Calculated properties

rhombohedral GeBi2Te4 (R-3m), Re atom occupying a Bi lattice site, 1-in-8 replacement / HSE06 / computed HOMO-LUMO gap 0.135 eV / total spin moment per cell 2 μ_B / largest local spin magnetic moment μ_spin 1.514 μ_B
orthorhombic Bi2CdCa2 (Cmc2_1), Zn atom occupying a Cd lattice site, 1-in-6 replacement / SG4 / computed HOMO-LUMO gap 0.078 eV
trigonal SiSn (P3m1), neutral Sn vacancy (site 4 of 4), 32-atom simulation cell / r²SCAN / computed HOMO-LUMO gap 0.000 eV
alpha-BFO, P atom occupying a Fe lattice site, 1-in-6 replacement / HISS / computed HOMO-LUMO gap 3.262 eV / total spin moment per cell 3 μ_B / largest local spin magnetic moment μ_spin 4.144 μ_B